DFT results

monoclinic Cu16Ta3Nb12WO48 (Cm) by r2SCAN meta-GGA -> theoretical density 5.49 g/cc, cohesion energy 5.98 eV/atom
hexagonal Sc2CO (10-10) (P-6m2) by r2SCAN meta-GGA -> r²SCAN adsorption energy E_ads of molecularly adsorbed NH3 -1.10 eV
monoclinic K2HgB3CN2 (C2) by r2SCAN+rVV10 -> net spin moment 0.0 μB per atom
hexagonal V4P3S (P6_3/mmc) by r2SCAN meta-GGA -> theoretical density 4.82 g/cc, decomposition energy (negative if stable) 43 meV per atom, cohesion energy 4.95 eV/atom, total DOS at the Fermi energy 0.30 per eV per atom
monoclinic InAsO4 (P2_1/c) by r2SCAN+rVV10 -> electron density-of-states effective mass 0.30 m_e, hole density-of-states effective mass 7.79 m_e, closest approach in energy of the next band to the lowest conduction band in the vicinity of the CBM 2.89 eV, smallest principal value of the conduction-band effective mass tensor 0.28 m_e, m*_e along the heaviest axis 0.32 m_e, magnitude of the exchange splitting of the conduction band edge 0.00 eV
rhombohedral Pt4ZnAl4Si3 (R3m) by revTPSS -> theoretical density 8.74 g/cc, total DOS at the Fermi energy 0.37 per eV per atom
trigonal SrHfTeO6 (P312) by r2SCAN meta-GGA -> bulk modulus B_0 97 GPa
orthorhombic W4CoNiB4 (Pmmm), H interstitial defect by r2SCAN meta-GGA (remark: in a cell of 20 atoms) -> binding energy for single-H insertion -1.15 eV, effective volume of one added hydrogen atom 2.5 Å^3
HgF2 (P42/mnm) by HSE06 hybrid DFT -> ΔH_f -1.5 eV/atom [measured: HgF2 (Fm-3m): formation enthalpy = -105 kcal/mol (298 K)]
triclinic CuMgHfNb7O21 (P1) by r2SCAN meta-GGA -> calculated E_g 1.1 eV
orthorhombic Nd2Ni8B2H (Cmm2) by r2SCAN meta-GGA -> theoretical density 8.41 g/cc, total DOS at the Fermi energy 0.434 per eV per atom
tetragonal Na4Pt5H2 (P4/mnc) by r2SCAN+rVV10 -> calculated E_g 0.0 eV